Calculated properties

GAM run on Cs1 F6 La1 Pb1 in P3, no. 143, H_i^×, 27-atom cell, from the pure elements (remark: doubtful: it includes the strain energy of another functional's geometry) finished: defect formation enthalpy ΔH_f = 2.48 eV
PET-OMat-S (machine-learned potential) run on Sr2Au4ZnSi3 in P-4m2, neutral Si-on-Au antisite (site 1 of 3), 30-atom cell, from the pure elements finished: defect formation enthalpy ΔH_f = 0.57 eV
SevenNet-l3i5 (machine-learned potential) run on Al1 Ga3 P2 Sb2 in Pm, no. 6, V_Sb^× (next to 1 Al and 3 Ga), 32-atom cell, from the pure elements finished: defect formation enthalpy ΔH_f = 1.74 eV
HSE06 run on NbMo15 in Pm-3m, neutral Nb-on-Mo antisite (site 2 of 4), 32-atom cell, Mo-rich (remark: doubtful: it includes the strain energy of another functional's geometry) finished: defect formation enthalpy ΔH_f = -0.17 eV
SevenNet-l3i5+D3(BJ) (machine-learned potential) run on Al4 Ga4 S1 Se7 in P3m1, no. 156, V_Ga^× (site 4 of 4), 48-atom cell, from the pure elements finished: defect formation enthalpy ΔH_f = 1.35 eV
MACE-MPA-0+D3(BJ) (machine-learned potential) run on Gd2CuS2Te2O14 in P-1, neutral O vacancy (site 1 of 7), 42-atom cell, from the pure elements finished: defect formation enthalpy ΔH_f = 2.69 eV
MACE-MPA-0 (machine-learned potential) run on Ir7 V1 in Fm-3m, no. 225, Vac_V^×, 32-atom cell, Ir-rich finished: defect formation enthalpy ΔH_f = 0.63 eV
SevenNet-0 (machine-learned potential) run on Ba2 Hf1 O6 Sc1 in Fm-3m, no. 225, V_Ba^×, 30-atom cell, from the pure elements finished: defect formation enthalpy ΔH_f = 8.56 eV
r2SCAN+SOC run on Cu1 Pd5 Sn2 in Pbam, no. 55, V_Cu^×, 32-atom cell, from the pure elements (remark: doubtful: it includes the strain energy of another functional's geometry) finished: defect formation enthalpy ΔH_f = 0.58 eV
MACE-MPA-0 (machine-learned potential) run on double perovskite LiLa2RuO6, O_i^×, 40-atom cell, from the pure elements (remark: not the ground state) finished: defect formation enthalpy ΔH_f = 1.16 eV
SevenNet-0+D3(BJ) (machine-learned potential) run on In1 N4 Sc2 Y1 in C2/m, no. 12, V_N^× (next to 1 In, 4 Sc and 1 Y), 32-atom cell, from the pure elements finished: defect formation enthalpy ΔH_f = 3.57 eV
PET-MAD-S 1.6 (machine-learned potential) run on Cu3Zn in C2/m, neutral Cu vacancy (site 3 of 3), 32-atom cell, Zn-rich finished: defect formation enthalpy ΔH_f = 0.87 eV